ωB97M-V//ωB97X-D3(BJ) predicts that the gas-phase dissociation C2F5CH=CH2⁻ (much stretched) → C2F5⁻ + C2H3 (parent molecule: 3,3,4,4,4-pentafluoro-1-butene) (remark: not checked against measurements; the ion is at best metastable; a dipole-bound anion wouldn't show in this basis) has a dissociation energy at 0 K of 2.45 eV.
ωB97M-V//ωB97X-D3(BJ) predicts that the gas-phase dissociation B(AsH3)⁻ (in loosely held pieces) → B⁻ + AsH3 (remark: not checked against measurements) has a dissociation energy at 0 K of 0.71 eV.
ωB97M-V//ωB97X-D3(BJ) predicts that the gas-phase dissociation SbMe2(SMe)⁺ → SbMe(SMe) + CH3⁺ (remark: not checked against measurements) has a dissociation energy at 0 K of 4.24 eV.
ωB97M-V//ωB97X-D3(BJ) gives the reaction TiH2F2⁺(g, rearranged) → TiH2F(g) + F⁺(g) (remark: not checked against measurements; an electronic state is unsure) a dissociation energy at 0 K of 15.35 eV.